Simulation summary

rev-vdW-DF2 gives LiNb2O4H (R-3m, rhombohedral) a computed bandgap of 1.44 eV. HSE06+D3 gives Ba3H4S5 (P-3m1, trigonal) an E_f of -1.27 eV atom⁻¹. phonons alone in r2SCAN, at 300 K gives L12 ZrIr3 (Pm-3m, cubic) an electron mean free path λ at 300 K (r2SCAN) of 11.1 nm. DFT (r2SCAN) predicts that CaIn7Sn (Cm, monoclinic) has a L* value of 93, a CIELAB a* of 0.00, a b* component in CIE L*a*b* color space of 1, a smallest principal value of ħω_p of 5.14 eV, a planar-surface α_s of 18 % and a localised surface plasmon Q factor (−ε_1/ε_2) for 633 nm light of 1.36.